* Al2Se3S2 (space group Cm), uniaxial strain ε = +1% along [010]: HSE electron effective mass 0.61 m_e
* Cu2BeGeTe4 (space group I-4): DFT-LDA formation energy -0.14 eV/atom
* Mn3Si (space group Fm-3m): r2SCAN+rVV10 magnetic moment 1.77 μB/atom
* ordered Hg0.25Mg0.75S (space group R3m): PET-OMat-S (machine-learned potential) lowest optical phonon at the zone centre (negative if imaginary) 33.18 cm⁻¹
* Cu6Pd2Pt (space group C2/m): r²SCAN formation energy -0.12 eV/atom
* Mo9Ta3W4 (space group Pm-3m): PET-OMAD-S (machine-learned potential) volume 15.8 Å³/atom
* C24H20ClNO2S2 (space group P-1): M08-SO theoretical band gap 3.27 eV
* AlCrF6 (space group P4/mmm), P4/mmm ordered phase, 67% dissimilar pairs: HISS magnetic moment 0.38 μB/atom
* C10H6Cl2N2S2 (space group P-1), at 2 gigapascals: rVV10 lowest optical phonon at the zone centre (negative if imaginary) 68.16 cm⁻¹
* Ru4Ir2MoW (space group Amm2): r²SCAN formation energy -0.22 eV/atom
* ScGd2O2 (space group I4/mmm): HSE theoretical band gap 0.00 eV
* In5Ga2ScN8 (space group P3m1): MACE-MPA-0 (machine-learned potential) formation energy -0.27 eV/atom
* NiIrSr2 (space group R3m): GGA-PBEsol density of states within about 0.2 eV of the Fermi level 1.248 states/eV per atom, mean Fermi velocity 2.131 10⁵ m/s
* ordered In0.25Ga0.75S (space group R3m): rev-vdW-DF2 volume 23.0 Å³/atom
* Zn3N2 (space group R-3c): PET-MAD-S 1.6 (machine-learned potential) lowest optical phonon at the zone centre (negative if imaginary) 96.72 cm⁻¹
* Al4Ni2CoPt (space group Amm2): TM (remark: doubtful: it includes the strain energy of another functional's geometry) formation energy -0.69 eV/atom